Computed values

Na3ScNp2S6 (C2/m) was studied in HSE06, where its theoretical direct band gap equals 1.66 eV.

Within r²SCAN+rVV10, Ba2TeSe (P4/mmm) is found to have a theoretical direct band gap of 2.04 eV and a bandgap calculated with spin–orbit coupling (SOC) of 1.80 eV.

CoNbO5Sr (C2/c, monoclinic) was studied in HSE06, where its theoretical direct band gap equals 2.91 eV.

Within r²SCAN+rVV10, AuIORb4 (Cmcm, orthorhombic) is found to have a theoretical direct band gap of 1.23 eV and a bandgap calculated with spin–orbit coupling (SOC) of 0.93 eV.

Within HSE06, Zr3O3N2 (Cm) is found to have a theoretical direct band gap of 4.27 eV and a bandgap calculated with spin–orbit coupling (SOC) of 4.01 eV.

Within HSE06, Na2O6Rh2Zn (C2/m, monoclinic) is found to have a theoretical direct band gap of 1.43 eV.

Within r²SCAN+rVV10, AgNaRbSb (P21/m, monoclinic) is found to have a theoretical direct band gap of 1.25 eV and a bandgap calculated with spin–orbit coupling (SOC) of 0.80 eV.

Within r²SCAN+rVV10, F2H2NP (P21/c, monoclinic) is found to have a theoretical direct band gap of 4.84 eV.